First-principles data

CCSD(T)//ωB97X-D3(BJ) run on gas-phase dissociative electron attachment e⁻ + InMe2(OH2) → InMe(OH2) + CH3⁻ (remark: not checked against measurements) finished: 0 K thermochemical threshold energy = 1.04 eV
B2GP-PLYP-D3(BJ)//ωB97X-D3(BJ) run on gas-phase dissociative electron attachment e⁻ + SiMe3F → SiMe3⁻ + F (remark: not checked against measurements) finished: 0 K thermochemical threshold energy = 6.04 eV
r2SCAN-D4//ωB97X-D3(BJ) run on electron-impact dissociative attachment of RuFCl gas forming RuF and Cl⁻ (remark: not checked against measurements) finished: 0 K thermochemical threshold energy = 0.93 eV
B2GP-PLYP-D3(BJ)//ωB97X-D3(BJ) run on gas-phase dissociative electron attachment e⁻ + InMeBr → InBr + CH3⁻ (remark: not checked against measurements) finished: 0 K thermochemical threshold energy = 0.56 eV
ωB97M-V//ωB97X-D3(BJ) run on electron-induced heterolytic cleavage SnCl4(PH3) → SnCl3(PH3)⁺ + Cl⁻ in the gas phase (remark: not checked against measurements) finished: 0 K thermochemical threshold energy = 6.82 eV
B2GP-PLYP-D3(BJ)//ωB97X-D3(BJ) run on reaction FeH(CO)4(g) + e⁻ → Fe(CO)4⁻(g) + H(g) (remark: not checked against measurements; spin-contaminated) finished: 0 K thermochemical threshold energy = 1.01 eV
r2SCAN-D4//ωB97X-D3(BJ) run on gas-phase electron-impact dissociative ionization TiCl3(OSiH3) + e⁻ → SiH3O⁺ (rearranged) + TiCl3 + 2e⁻ (remark: not checked against measurements) finished: 0 K thermochemical threshold energy = 11.22 eV
r2SCAN-D4//ωB97X-D3(BJ) run on gas-phase dissociative electron attachment e⁻ + HfF4(py) → HfF3(py)⁻ (rearranged) + F, py: pyridine (remark: not checked against measurements) finished: 0 K thermochemical threshold energy = 5.05 eV
r2SCAN-D4//ωB97X-D3(BJ) run on gas-phase dissociative electron attachment e⁻ + Ge(iPr)Cl3 → Ge(iPr)Cl2⁻ + Cl (remark: not checked against measurements) finished: 0 K thermochemical threshold energy = 1.21 eV
B2GP-PLYP-D3(BJ)//ωB97X-D3(BJ) run on gas-phase dissociative ionization e⁻ + SeHMe → SeH + CH3⁺ + 2 e⁻ (remark: not checked against measurements) finished: 0 K thermochemical threshold energy = 12.34 eV
ωB97M-V//ωB97X-D3(BJ) run on formation of the Si(SH)2⁺/SH⁻ ion pair in electron collisions with free Si(SH)3 molecules (remark: not checked against measurements) finished: 0 K thermochemical threshold energy = 8.27 eV
ωB97M-V//ωB97X-D3(BJ) run on the gas-phase dissociative ionization e⁻ + AlMe(hfac) → AlMe⁺ + hfac + 2 e⁻, hfac: hexafluoroacetylacetonato (remark: not checked against measurements) finished: 0 K thermochemical threshold energy = 12.95 eV
CCSD(T)//ωB97X-D3(BJ) run on gas-phase dissociative electron attachment e⁻ + SbMe3 → SbMe2 + CH3⁻ (remark: not checked against measurements) finished: 0 K thermochemical threshold energy = 2.44 eV
r2SCAN-D4//ωB97X-D3(BJ) run on gas-phase dissociative ionization e⁻ + PEt → P + C2H5⁺ + 2 e⁻ (remark: not checked against measurements) finished: 0 K thermochemical threshold energy = 10.80 eV
B2GP-PLYP-D3(BJ)//ωB97X-D3(BJ) run on reaction TiCl4(PH3)(g) + e⁻ → TiCl3(PH3)⁻(g) + Cl(g) (remark: not checked against measurements) finished: 0 K thermochemical threshold energy = 1.71 eV
CCSD(T)//ωB97X-D3(BJ) run on the gas-phase dissociative ionization e⁻ + RhCl3 → RhCl2 + Cl⁺ + 2 e⁻ (remark: not checked against measurements; a ground state's spin is unsure) finished: 0 K thermochemical threshold energy = 14.97 eV